Simulation summary

| Compound | Symmetry | Theory | Magnetic moment [μB/atom] |
|---|---|---|---|
| Y4GaSb | I4mm | r2SCAN | 0.22 |